Computed values

According to GGA-PBEsol, the band of the torsion of OH bonded to Si (one mode per cell) at the reacting site before the step Hf-O-H* + HfCl4 → Hf-O-HfCl3* + HCl (earlier: HfCl4 binds at O-H and loses Cl as HCl, then H2O replaces the grafted group's Cl with OH, releasing HCl (three times)) on OH-terminated α-cristobalite SiO2(101) with 4.9 single Si-OH groups per nm² (1.6 nm² cell) (remark: such values missed their lab check in r2SCAN+rVV10) has a band position (harmonic approximation) of 869 1/cm.
According to rev-vdW-DF2, the band of the bend of OH bonded to Ga and In (the higher in wavenumber of 2 such; one mode per cell) at the reacting site before the step O-H* + O-MoO2Cl* → (O)2MoO2* + HCl (earlier: MoO2Cl2 binds at O-H and loses Cl as HCl) on OH-terminated amorphous InGaZnO4 (6.9 OH nm⁻²) (1.2 nm² cell) (remark: such values missed their lab check in r2SCAN+rVV10; one small patch, and a learned potential made the glass) has a band position (harmonic approximation) of 1097 1/cm.
At the rev-vdW-DF2 level, the band of the Ru-C stretch of CH bonded to two C and Ru (mixed with the skeletal bend at CH bonded to two C and Ru; the lower in wavenumber of 2 such; one mode per cell) at the reacting site after the step Ru(chd)(CO)3 → Ru(chd)(CO)2* + CO (chd = 1,3-cyclohexadiene) on surface-hydroxylated α-Al2O3(0001) with bridge-bonded OH at an areal density of 15.3 nm⁻² (1.4 nm² cell) (remark: such values missed their lab check in r2SCAN+rVV10; the product may have lower forms) shows a band position (harmonic approximation) of 375 1/cm.
At the r²SCAN+rVV10 level, the band of the S-H stretch of weakly hydrogen-bonded SH bonded to Ge (3 modes per cell) on Ge(100)-(2×1) surface made up of H–Ge–Ge–SH dimers with all SH groups on one side of the row (1.3 nm² cell) shows an intensity-weighted average harmonic wavenumber of 2584 1/cm and a harmonic frequency with H replaced by D of 1856 1/cm.
According to r²SCAN, a complex of the N self-interstitial and a B-for-Ga substitution (N_i–B_Ga) in alpha-gallium nitride (charge +2, Cs symmetry, local vibrational mode: the 5th highest of 11, mostly of atoms other than the defect's N and B) has a harmonic wavenumber ν̃ of 803 1/cm and a harmonic wavenumber ν̃ after ¹¹B → ¹⁰B isotope substitution of the defect boron atom of 805 1/cm.
At the GGA-PBEsol level, the band of the antisymmetric Ga-C stretch of CH3 bonded to Ga (one mode per cell) at the reacting site after the step Ga(CH3)3(g) → Ga(CH3)2* + CH3* (at two bonded surface atoms (bare Si and bare Si)) on H-terminated Si(110) (apart from the reaction site) (1.3 nm² cell) (remark: the product may have lower forms) shows a band position (harmonic approximation) of 560 1/cm.
According to GGA-PBEsol, the band of the bend of CH bonded to two C and Co (the 5th highest in wavenumber of 6 such; 2 modes per cell) at the reacting site after the step CoCp(CO)2 → Co(C5H5)(CO)* + CO* on pristine Ru(0001) slab (1.0 nm² cell) (remark: such values missed their lab check in r2SCAN+rVV10; the product may have lower forms) has an intensity-weighted average harmonic wavenumber of 888 1/cm.
At the HSE06 at r²SCAN's lattice level, N in an interstitial position (N_i) in diamond (carbon) (charge 0, C2v symmetry, local vibrational mode: the highest of 2, mainly a stretch of C-N) shows a harmonic wavenumber ν̃ of 1896 1/cm.
At the RPBE at r²SCAN's lattice level, a complex of H in an interstitial position and an Al-for-Si substitution (H_i–Al_Si) in zircon-type ZrSiO4 (charge 0, C1 symmetry, local vibrational mode: the 2nd highest of 4, a bend or wag of H across its bond to O) (remark: may lie within the host's longitudinal optical band) shows a harmonic wavenumber ν̃ of 1129 1/cm.
According to r²SCAN+rVV10, a gain peak (mostly the twist of NH2 bonded to two Si) in the infrared difference spectrum (after less before, reacting groups only, field normal to the surface, 20 cm-1 line width) of the step N-MoF5* + NH3 → N-MoF4(NH2)* + HF (earlier: MoF6 binds at N-H and loses F as HF; one surface proton had also moved) on NH2/NH-terminated β-Si3N4(0001) (6.0 NH2 nm⁻², 6.0 NH nm⁻²) (1.5 nm² cell) (remark: such values missed their lab check in r2SCAN+rVV10; the product may have lower forms) has a band position (harmonic approximation) of 1133 1/cm.
According to r²SCAN, a complex of a N-for-O substitution and a Ge-for-La substitution (N_O–Ge_La) in A-type lanthanum oxide (charge 0, at a 4-fold site of O, C1 but nearly Cs symmetry, further mode above the host's phonon bands: the highest of 2, largest on an O with 1 Ge, 3 La, 5 O and 1 N as neighbours) has a harmonic wavenumber ν̃ of 656 1/cm.
According to rev-vdW-DF2, the band of the umbrella of CH3 bonded to N (mixed with the antisymmetric deformation of CH3 bonded to N; 6 modes per cell) at the reacting site after the step O-H* + Hf(NMe2)4 → O-Hf(NMe2)3* + HNMe2 on 4H-SiC(0001), with one OH on each top Si atom (1.0 nm² cell) (remark: an idealized termination; the product may have lower forms) has an intensity-weighted average harmonic wavenumber of 1402 1/cm.